crystal  system  theory  remark  specific resistance of the spin-up channel [fΩ m²]  spin-down RA product [fΩ m²]
Mn segregated to the (21-31) twin boundary in hexagonal close-packed Ru  substitutional at Ru site, 1.07 solute atoms/nm²  r2SCAN + Landauer transport  this method missed its lab check on pure metals' clean boundaries; what a magnetic solute adds depends strongly on the functional; may not be converged  1.57  1.64